First-principles data

GGA-PBEsol gives the (311) surface of Au (space group Im-3m) (12.2 Å film) a vacuum work function of 5.35 eV. As measured, Au (phase not stated) has a work function of 5.1 eV (measured in UHV).
OFR2 predicts that IrNi2Ge2Si (space group P4mm) has a calculated bandgap energy of 0.00 eV.
TM gives a V_Zr^× center in AlCZr2 (space group R-3m) (cell size N_atoms = 28) an electronic DOS in a window of about ±0.4 eV centered on the Fermi energy of 0.506 states/eV per atom.
DFT-LDA gives a Cd_Al center (2-fold site) in Al5Rh (space group I4/mcm) (substituted fraction x = 1/20) an electronic DOS in a window of about ±0.4 eV centered on the Fermi energy of 0.366 states/eV per atom.
GGA-PBEsol gives the (100) surface of Mn2Si2Y (space group I4/mmm) (slab thickness = 7.7 Å) an electronic DOS in a window of about ±0.2 eV centered on the Fermi energy of 0.653 states/eV per atom, a spin polarization ratio near the Fermi energy of -19.24 % and a maximum spin magnetic moment on a single atom of 2.638 μB.
r2SCAN+rVV10 predicts that the (110) surface of Sr4RhAg2 (space group C2/m) (8.8 Å film) has a vacuum work function of 2.51 eV.
HSE06 hybrid DFT predicts that a Ta_Hf center in HfIrRhSn (space group I-4m2) (substituted fraction x = 1/8) has a substitutional energy of 1.61 eV.
GGA-PBEsol predicts that a Ce_Nb center in Nb (niobium metal) (substituted fraction x = 1/32) has an electronic DOS in a window of about ±0.4 eV centered on the Fermi energy of 1.372 states/eV per atom.